Computed values

| Formula | Functional | Remark | Distance to the nearest In atom (at its lowest site) [Å] | Height above the clean surface's outermost atom (at its lowest site) [Å] | Bader charge (at its lowest site) [e] | Magnitude of its Hirshfeld spin moment (at its lowest site) [μB] |
|---|---|---|---|---|---|---|
| lone Cr ad-atom directly on InAs(110), with no layer in between | r2SCAN+rVV10 | the adatom is metastable, as it's lower once it enters or rearranges the surface; it lies within the top layers, so is no ordinary adatom | 2.70 | -0.54 | 0.75 | 4.04 |